According to HSE06, Sb<sub>Nb</sub> (site 2 of 2) in Zr<sub>3</sub>TaNb<sub>2</sub>N<sub>6</sub> (P3m1, no. 156) (1/8 substitution) has a D(E) averaged from about 0.4 eV below to about 0.4 eV above E<sub>F</sub> of 0.259 states/eV per atom.